Mg₃Cd₃S₄Se₂ (Cm) was studied in SevenNet-l3i5+D3(BJ) (machine-learned potential), where its E_f equals -1.0 eV atom⁻¹.